α-quartz SiO2(10-10) with 7.6 vicinal silanols per nm², etch step (*O)SiF3 + HF(g) + NH3(g) → *OH + NH3(g) + SiF4(g) (HF breaking the last Si-O back bond, with NH3 as the proton's relay; once the site has reacted with 2 HF), 1.31 nm² cell; HSE06-D3(BJ)//r2SCAN+rVV10 with a ωB97M-V cluster correction (remark: r2SCAN+rVV10 missed its lab check on barriers; a higher saddle may lie on the way; a proton is already shared or passed in the adsorbed state); activation barrier (from the adsorbed state): 1.42 eV
amorphous GeSe network, reaction Ge-Ge + H2S → Ge-SH + H-Ge of one molecule with one Ge-Ge bond, at one 2.5 Å bond picked for a low product and as typical, with the attacked Ge bonded to 3 Se and 1 Ge, and the leaving Ge to 4 Ge at angles of 82°, 107° and 112° to the bond; PBE0-D3(BJ) on r2SCAN+rVV10 geometries (remark: barely checked against measurements; a learned potential made the glass; probably about 0.2 eV too low, to judge by coupled cluster on molecules); transition-state energy (relative to the free gas and the empty glass): 1.63 eV; activation barrier (from the molecule's lowest state beside the bond): 0.82 eV